Sn3ZrO8 (Immm, #71); vdW-DF-C09 (remark: doubtful: it includes the strain energy of another functional's geometry); ΔEf -2.16 eV/atom
ordered AgCl0.5Br0.5 (Fmm2, #42), (1 1 0) face, 8.1-Å-thick slab; r2SCAN meta-GGA; EA 3.67 eV
ordered Ta2W2.5Mo0.5 (P4/mmm, #123), Hf_Ta center (site 1 of 2), 1 out of 16; DFT (PBEsol); DOS within ~0.4 eV of EF 0.613 states/eV per atom
In2Ga3As4Sb (I-4m2), (100) surface, 4.2 Å film; r2SCAN meta-GGA; nearest-neighbor distance averaged over all atoms 2.475 Å; slab thickness between the outermost nuclei 3.818 Å; separation of the closest pair of atoms 2.382 Å
PdAuIn2 (Fm-3m); HSE06 hybrid DFT; DOS within ~0.2 eV of EF 0.199 states/eV per atom; average band velocity magnitude at EF 14.38 10⁵ m/s
PtIn2 (Fm-3m), Ta substituting for In, 3.12% Ta; DFT (PBEsol) (remark: doubtful: the k-mesh, or the interpolation on it, may be too coarse); DOS within ~0.4 eV of EF 0.375 states/eV per atom
Pt5MoV4 (P4/mmm, #123); DFT (PBEsol); cell length a 2.675 Å; c-axis length 19.55 Å; ρ 15.13 g/cc; nearest-neighbor distance averaged over all atoms 2.675 Å; separation of the closest pair of atoms 2.675 Å
NiPtZr2Ge4 (Pm, #6); vdW-DF2; DOS within ~0.4 eV of EF 0.472 states/eV per atom